MnP-type palladium monosilicide in No. 62 / r2SCAN meta-GGA / defect-free London length λ_L calculated with r2SCAN, including the spin-orbit correction if any: 42 nm / ξ_0 (clean limit, r2SCAN + any SOC correction): 6072 nm / λ⟨ω²⟩ (r2SCAN, with any SOC correction): 178 meV² / electron-phonon-coupling-weighted log-average phonon energy: 16.9 meV
fluorite-type cobalt disilicide / r2SCAN meta-GGA / defect-free London length λ_L calculated with r2SCAN, including the spin-orbit correction if any: 36 nm / ξ_0 (clean limit, r2SCAN + any SOC correction): 1999 nm / λ⟨ω²⟩ (r2SCAN, with any SOC correction): 438 meV² / logarithmic moment ω_log of the Eliashberg spectral function at the r2SCAN level, after any spin-orbit correction: 27.4 meV
barium niobium oxide (BaNb₅O₈) in No. 83 / r2SCAN meta-GGA / defect-free London length λ_L calculated with r2SCAN, including the spin-orbit correction if any: 100 nm / ξ_0 (clean limit, r2SCAN + any SOC correction): 1483 nm / λ⟨ω²⟩ (r2SCAN, with any SOC correction): 385 meV² / electron-phonon-coupling-weighted log-average phonon energy: 23.7 meV
AsSc₄Se₃ in No. 139 / r2SCAN meta-GGA / defect-free London length λ_L calculated with r2SCAN, including the spin-orbit correction if any: 50 nm / ξ_0 (clean limit, r2SCAN + any SOC correction): 2865 nm / λ⟨ω²⟩ (r2SCAN, with any SOC correction): 149 meV² / electron-phonon-coupling-weighted log-average phonon energy: 18.0 meV
barium cadmium germanide (Ba₂Cd₆Ge₃) in No. 189 / r2SCAN meta-GGA / defect-free London length λ_L calculated with r2SCAN, including the spin-orbit correction if any: 93 nm / ξ_0 (clean limit, r2SCAN + any SOC correction): 1643 nm / λ⟨ω²⟩ (r2SCAN, with any SOC correction): 57 meV² / logarithmic moment ω_log of the Eliashberg spectral function at the r2SCAN level, after any spin-orbit correction: 9.7 meV
Cu₂ZrGa intermetallic in No. 194 / r2SCAN meta-GGA / defect-free London length λ_L calculated with r2SCAN, including the spin-orbit correction if any: 62 nm / ξ_0 (clean limit, r2SCAN + any SOC correction): 844 nm / λ⟨ω²⟩ (r2SCAN, with any SOC correction): 119 meV² / logarithmic moment ω_log of the Eliashberg spectral function at the r2SCAN level, after any spin-orbit correction: 14.0 meV